DFT results

Within r2SCAN, Li2Ac3Tl4 in C2/m is found to have a bare plasma frequency ωpl of 2.44 eV, a vF,rms of 3.95 ×10⁵ m/s, an electrical resistivity times electron MFP of 35.8 ×10⁻¹⁶ Ω m², a ħω_p,min of 2.21 eV, a max. plasma freq. of 2.75 eV and a ρ × λ (best axis) of 29.5 ×10⁻¹⁶ Ω m².
VRh3Pt12 in P4/mmm was studied in r2SCAN, where its bare plasma frequency ωpl equals 5.03 eV, its vF,rms equals 3.28 ×10⁵ m/s, its electrical resistivity times electron MFP equals 7.34 ×10⁻¹⁶ Ω m², its ħω_p,min equals 4.08 eV, its max. plasma freq. equals 5.44 eV and its ρ × λ (best axis) equals 6.46 ×10⁻¹⁶ Ω m².
Within r2SCAN, Ca2LaNi6Zn9 in P6/mmm is found to have a bare plasma frequency ωpl of 4.13 eV, a vF,rms of 3.90 ×10⁵ m/s, an electrical resistivity times electron MFP of 13.6 ×10⁻¹⁶ Ω m², a ħω_p,min of 3.19 eV, a max. plasma freq. of 5.55 eV and a ρ × λ (best axis) of 8.53 ×10⁻¹⁶ Ω m².
Zr2Pt2Ag in P4/mbm was studied in r2SCAN, where its bare plasma frequency ωpl equals 4.06 eV, its vF,rms equals 4.10 ×10⁵ m/s, its electrical resistivity times electron MFP equals 13.3 ×10⁻¹⁶ Ω m², its ħω_p,min equals 3.88 eV, its max. plasma freq. equals 4.41 eV and its ρ × λ (best axis) equals 12.6 ×10⁻¹⁶ Ω m².